Simulation summary

clean (0001) surface of ruthenium, reaction Hf(NMe2)4 → Hf(NMe2)3* + NMe2* (Hf(NMe2)4 = tetrakis(dimethylamido)hafnium) at a full inhibitor layer of butanal (bound by butanal → C4H7O* + ½ H2; 3.8 per nm²), less one molecule per cell,, 1.57 nm² surface unit cell, gas-phase pressure of 10 Pa by transition-state theory on optB88-vdW//r²SCAN+rVV10 (remark: not checked against measurements; a higher saddle may lie on the way; the inhibitors move aside, over an unknown barrier; the product can fall back, so it assumes a further step that takes 1 s; with estimated vibrations) => log10 of the net rate per site in s⁻¹ at 150 °C, ignoring competing reactions 2.6, log10 of the net rate per site in s⁻¹ at 250 °C, ignoring competing reactions -1.7, log10 of the net rate per site in s⁻¹ at 350 °C, ignoring competing reactions -4.6
amorphous SiO2 with 4.1 OH per nm², carrying the product of O-H* + Ru(C6H6)(chd) → O-Ru(C6H6)(chd·H)*, reaction Ru(C6H6)(chd·H)* + H2 → RuH(C6H6)* + chd·H2, 1.45 nm² surface unit cell, gas-phase pressure of 10 Pa by transition-state theory on ωB97M-V//r²SCAN+rVV10 (remark: not checked against measurements; a lower path may exist; one patch of a glass that a learned potential made; the precursor's own reaction is doubtful; the reference surface relaxed to a lower form; the slab has a lower form) => log10 of the net rate per site in s⁻¹ at 150 °C, ignoring competing reactions -9.7, log10 of the net rate per site in s⁻¹ at 250 °C, ignoring competing reactions -6.9, log10 of the net rate per site in s⁻¹ at 350 °C, ignoring competing reactions -5.0, log10 of the net rate per site in s⁻¹ at 450 °C, ignoring competing reactions -3.7
clean (110) surface of tungsten, reaction HfCl4 → HfCl3* + Cl* at a full inhibitor layer of pyrrole (bound by pyrrole → C4H4N* + ½ H2; 4.7 per nm²), 1.48 nm² surface unit cell, gas-phase pressure of 10 Pa by transition-state theory on rev-vdW-DF2//r²SCAN+rVV10 (remark: not checked against measurements; the product can fall back, so it assumes a further step that takes 1 s; with estimated vibrations) => log10 of the net rate per site in s⁻¹ at 150 °C, ignoring competing reactions -20.4, log10 of the net rate per site in s⁻¹ at 250 °C, ignoring competing reactions -19.2, log10 of the net rate per site in s⁻¹ at 350 °C, ignoring competing reactions -18.3
a-Al2O3 (7.2 OH/nm²), reaction O-H* + GaCl3 → O-GaCl2* + HCl at a full inhibitor layer of (dimethylamino)trimethylsilane (bound by SiMe3(NMe2) + H* → SiC3H9* + C2H7N; 2.7 per nm²), less one molecule per cell,, 1.11 nm² surface unit cell, gas-phase pressure of 10 Pa by transition-state theory on ωB97M-V//r²SCAN+rVV10 (remark: not checked against measurements; from a constrained structure, not a true saddle; one patch of a glass that a learned potential made; the slab has a lower form; the true top may be higher; with estimated vibrations) => log10 of the net rate per site in s⁻¹ at 150 °C, ignoring competing reactions -3.1, log10 of the net rate per site in s⁻¹ at 250 °C, ignoring competing reactions 0.0, log10 of the net rate per site in s⁻¹ at 350 °C, ignoring competing reactions 2.1
amorphous HfO2 with 6.7 OH per nm², reaction C6H11* + H2 → C6H12 + H* at a full inhibitor layer of 3-hexyne (bound by hexyne + H* → C6H11*; 2.5 per nm²), 1.19 nm² cell, gas at 10 Pa by transition-state theory on r²SCAN+rVV10 (remark: this method missed its lab check on layers' densities and losses; a higher saddle may lie on the way; one patch of a glass that a learned potential made; with estimated vibrations) => log10 of the net rate per site in s⁻¹ at 150 °C, ignoring competing reactions -30.9, log10 of the net rate per site in s⁻¹ at 250 °C, ignoring competing reactions -24.4, log10 of the net rate per site in s⁻¹ at 350 °C, ignoring competing reactions -20.0, log10 of the net rate per site in s⁻¹ at 450 °C, ignoring competing reactions -16.8
amorphous Si3N4 film surface with NH2 and NH site densities of 4.3 and 4.3 nm⁻², respectively, reaction C6H5S* + H* → PhSH at a full inhibitor layer of benzenethiol (bound by PhSH + NH2* → C6H5S* + NH3; 3.4 per nm²), in-plane cell area 1.16 nm² by transition-state theory on r²SCAN+rVV10 (remark: this method missed its lab check on layers' densities and losses; from a constrained structure, not a true saddle; its edge-sharing tetrahedra may be unusually reactive; one patch of a glass that a learned potential made; the loss may only thin the layer; the slab has a lower form; with estimated vibrations) => log10 of the net rate per site in s⁻¹ at 150 °C, ignoring competing reactions -24.8, log10 of the net rate per site in s⁻¹ at 250 °C, ignoring competing reactions -16.5, log10 of the net rate per site in s⁻¹ at 350 °C, ignoring competing reactions -11.0, log10 of the net rate per site in s⁻¹ at 450 °C, ignoring competing reactions -7.2
bare Mo(110), reaction MeSH → CH3S* + H* (by C-H scission; MeSH = methanethiol), 1.12 nm² cell, gas at 10 Pa by transition-state theory on optB88-vdW//r²SCAN+rVV10 (remark: r2SCAN+rVV10 missed its lab check on sticking probabilities; assumes that the H is carried off; with estimated vibrations) => log10 of the net rate per site in s⁻¹ at 150 °C, ignoring competing reactions 4.4, log10 of the net rate per site in s⁻¹ at 250 °C, ignoring competing reactions 4.5, log10 of the net rate per site in s⁻¹ at 350 °C, ignoring competing reactions 4.5, log10 of the net rate per site in s⁻¹ at 450 °C, ignoring competing reactions 4.4
clean (111) surface of copper, reaction [C6H8]H* + RuO4 → [C6H8]ORuO2(OH)* at a full inhibitor layer of 1-hexyne (bound by BuCCH → C6H9* + ½ H2; 6.1 per nm²), 1.48 nm² surface unit cell, gas-phase pressure of 10 Pa by transition-state theory on optB88-vdW//r²SCAN+rVV10 (remark: not checked against measurements; an unconfirmed saddle; each molecule is taken to wait as the bound ion; the adsorbed precursor is ionized, so this holds only at about one per cell; with estimated vibrations) => log10 of the net rate per site in s⁻¹ at 150 °C, ignoring competing reactions -2.9, log10 of the net rate per site in s⁻¹ at 250 °C, ignoring competing reactions -2.1, log10 of the net rate per site in s⁻¹ at 350 °C, ignoring competing reactions -3.2